Calculations on RbPb$_2$MoF$_8$ in P2/m, monoclinic with r2SCAN+U yield an average Bader charge of Rb of 0.90 e, an average Bader charge of Pb of 1.62 e, an average Bader charge of Mo of 2.18 e and an average Bader charge of F of -0.79 e.

With r2SCAN+rVV10, we obtain for TlBi$_2$Br$_7$ in P$\bar{1}$, triclinic an average Bader charge of Tl of 0.74 e, an average Bader charge of Bi of 1.52 e and an average Bader charge of Br of -0.54 e.

With DFT (r2SCAN), we obtain for VMn$_4$Ga in C2/m, monoclinic an average Bader charge of V of 0.54 e, an average Bader charge of Mn of 0.02 e and an average Bader charge of Ga of -0.60 e.

With DFT (r2SCAN), we obtain for Th6Mn23-type Zr$_6$Fe$_{23}$ in Fm$\bar{3}$m, cubic an average Bader charge of Zr of 1.36 e and an average Bader charge of Fe of -0.35 e.

With DFT (r2SCAN), we obtain for Dy$_{12}$Mn$_5$C$_{15}$ in P$\bar{6}$2m, hexagonal an average Bader charge of Dy of 1.68 e, an average Bader charge of Mn of 0.44 e and an average Bader charge of C of -1.49 e.

Calculations on CsAgPuSe$_3$ in Cmcm, orthorhombic with r2SCAN+rVV10 yield an average Bader charge of Cs of 0.80 e, an average Bader charge of Ag of 0.19 e, an average Bader charge of Pu of 1.80 e and an average Bader charge of Se of -0.93 e.

Calculations on ZrV$_6$Sn$_6$ in P6/mmm, hexagonal with DFT (r2SCAN) yield an average Bader charge of Zr of 1.37 e, an average Bader charge of V of 0.55 e and an average Bader charge of Sn of -0.78 e.

With DFT (r2SCAN), we obtain for K2CaTa2O7 in I4/mmm an average Bader charge of K of 0.85 e, an average Bader charge of Ca of 1.66 e, an average Bader charge of Ta of 3.01 e and an average Bader charge of O of -1.34 e.

Calculations on Sr$_2$PdIn$_3$ in P6$_3$/mmc, hexagonal with DFT (r2SCAN) yield an average Bader charge of Sr of 1.29 e, an average Bader charge of Pd of -1.05 e and an average Bader charge of In of -0.51 e.

With DFT (r2SCAN), we obtain for Ca$_5$Mg$_{19}$Si$_{12}$ in P$\bar{6}$2m, hexagonal an average Bader charge of Ca of 1.41 e, an average Bader charge of Mg of 1.53 e and an average Bader charge of Si of -3.01 e.

Calculations on Sc$_2$Mn$_2$Sn$_2$C in C2/m, monoclinic with DFT (r2SCAN) yield an average Bader charge of Sc of 1.58 e, an average Bader charge of Mn of 0.29 e, an average Bader charge of Sn of -0.88 e and an average Bader charge of C of -1.98 e.

Calculations on CaTi4S8 in R-3m with DFT (r2SCAN) yield an average Bader charge of Ca of 1.47 e, an average Bader charge of Ti of 1.82 e and an average Bader charge of S of -1.09 e.